Calculated properties

Q: What does hybrid DFT (HSE06) give for PuO2(SO4) (P-1)?
A: The theoretical direct gap Eg^dir is 3.48 eV.

Q: What does hybrid DFT (HSE06) give for CaY2S4 (Fd-3m)?
A: The theoretical direct gap Eg^dir is 3.53 eV.

Q: What does hybrid DFT (HSE06) give for Mg3ZnO4 (Cm)?
A: The theoretical direct gap Eg^dir is 4.32 eV.

Q: What does DFT (r2SCAN) give for La2AlRhO6 (P21/c, #14)?
A: The theoretical direct gap Eg^dir is 2.01 eV.

Task: estimate the hybrid DFT (HSE06) result for MgZn5O6 (Pmn21, #31).
Answer: theoretical direct gap Eg^dir 2.92 eV, theoretical density 4.96 g cm⁻³ and energy above the lowest-energy combination of other phases 36 meV per atom

Task: estimate the hybrid DFT (HSE06) result for KMoN2 (C2/c).
Answer: theoretical direct gap Eg^dir 0.82 eV

Task: estimate the HSEsol result for InAlCl4 (Pnma, #62).
Answer: theoretical direct gap Eg^dir 4.81 eV, theoretical band gap with SOC 4.72 eV, theoretical density 2.69 g cm⁻³ and energy above the lowest-energy combination of other phases 5 meV per atom

When MgSO4 (Cmcm) is measured, the density is 2.93 g/cm³.
Q: What does PBE0 give for MgSO4 (magnesium sulfate) (Pnma, #62)?
A: The theoretical direct gap Eg^dir is 8.62 eV, the theoretical density is 2.90 g cm⁻³ and the energy above the lowest-energy combination of other phases is -63 meV per atom.

Q: What does hybrid DFT (HSE06) give for HgBeF4 (Cmcm, #63)?
A: The theoretical direct gap Eg^dir is 4.82 eV and the theoretical band gap with SOC is 4.27 eV.

Task: estimate the hybrid DFT (HSE06) result for Li11Ti5O16 (P-1, #2).
Answer: theoretical direct gap Eg^dir 2.08 eV

Q: What does hybrid DFT (HSE06) give for Cs11Sb3O13 (P1, #1)?
A: The theoretical direct gap Eg^dir is 2.15 eV.

Q: What does hybrid DFT (HSE06) give for MgTiSi2Te6 (R3, #146)?
A: The theoretical direct gap Eg^dir is 1.53 eV.